Simulation summary

Compound & Symmetry & System & Method & Result \\
\hline
γ-vanadium dihydride & No. 225 & - & r2SCAN & electron-phonon interaction constant lambda 0.354; electron mean free path λ (300 K) 5.066 nm \\
AlNaSi & No. 129 & (001) in-plane biaxial strain of +2% & PBEsol & (001) out-of-plane strain -1.198 % \\
AlB2-type HfB2 & P6/mmm & - & PBE & electronic DOS in a window of about ±0.2 eV centered on the Fermi energy 0.100 states/eV per atom \\
ScSe (scandium monoselenide) & No. 225 & same cell size and shape as LaSe & LDA & electronic DOS in a window of about ±0.2 eV centered on the Fermi energy 1.039 states/eV per atom; Fermi velocity averaged over the Fermi surface 4.200 10⁵ m/s \\